Task: estimate the r2SCAN+D3(BJ) result for monoclinic H4SnAs2F2 in C2/m.
Answer: mean distance from the As site to its 2 nearest neighbours 1.497 Å